Crystal  System  Theory  Remark  Activation barrier relative to the adsorbed reactants [eV]  TS energy relative to isolated reactants [eV]  Reverse barrier height [eV]  Effective barrier (largest energy rise from an earlier to a later state along the pathway) [eV]
amorphous SiO2 with 1.4 free OH per nm²  etch step (*O)2SiF2 + HCl(g) → (*O)SiClF2 + *OH (HCl breaking the Si-O back bond; once the site has reacted with 1 HF), at the Si that starts bonded to F at 1.58, F at 1.58, O at 1.59 and O at 1.61 Å, whose 1.59 Å bond breaks, 1.45 nm² cell  HSE06-D3(BJ)//r²SCAN+rVV10  r2SCAN+rVV10 missed its lab check on barriers; one patch of a glass that a learned potential made; one site of one small amorphous model; the surface is metastable, as it has a lower form  1.35  0.97  0.77  1.35